First-principles data

LDA+SOC predicts that the (100) surface of LaPdMnGe2 (space group I-4m2) (4.2 Å film) has an electron work function of 3.98 eV.
r²SCAN predicts that the (110) surface plane of ZrIrCuAl (space group F-43m) (t$_{film}$ = 8.9 Å) has an electron work function of 3.91 eV.